compound  space group  system  functional  remark  smallest-magnitude principal HFCC A_ii(⁵³Cr) [MHz]  ⁵³Cr principal hyperfine coupling constant (intermediate in magnitude) [MHz]  largest-magnitude principal value of the ⁵³Cr hyperfine tensor [MHz]  core-polarization correction to the Fermi-contact hyperfine coupling of chromium-53 [MHz]
Si  -  Ge_Si-Cr_i associate, charge +1, spin 5/2, about C2v symmetry, nucleus: Cr with 9 Si at 2.47 to 2.76 Å and 1 Ge at 2.78 Å, part of the defect and with the most spin  HSE06  transition-metal guests' couplings missed their lab check; the orbital term is left out, and may be large  17.7  18.0  18.0  42.7
beta-Ga2O3  C2/m, No. 12  Cr_Ga defect, charge +2, spin 1/2, on the Ga site with 4 O at a mean 1.84 Å, about Cs symmetry, nucleus: Cr with 4 O at 1.67 to 1.71 Å, part of the defect and with the most spin  HSE06  transition-metal guests' couplings missed their lab check; the orbital term is left out, and may be large  21.0  -30.3  57.3  52.7
alpha-quartz SiO2  P3221  Cr on Si's site, charge -2, spin 2, about C2 symmetry, nucleus: Cr with 4 O at 1.97 to 1.98 Å, part of the defect and with the most spin  HSE06  transition-metal guests' couplings missed their lab check; the orbital term is left out, and may be large  11.6  26.5  26.6  50.9